With HISS, we obtain for (O2)_i in low-density a-InGaZnO4 (ρ = 5.24 g cm⁻³) (adjacent to a void, where the charge 0 state is a triplet O2 molecule with no metal bound to either O) (remark: a learned potential made the glass; not checked against measurements, and a related check on crystals missed; one site in one model) an effective two-electron correlation energy (U_eff) of 0.07 eV. With DFT (r2SCAN), we obtain for an O vacancy near the interface of SiO2 on 4H-SiC(11-20) (4.9 Å into the amorphous SiO2 from interface 1, at a site bonded to 2 Si) (remark: one site in one model; not converged with the cell's size; the same calculation in HSE06 missed its lab check) a U_eff = E(q+1) + E(q−1) − 2E(q) at q = +1 of -1.48 eV.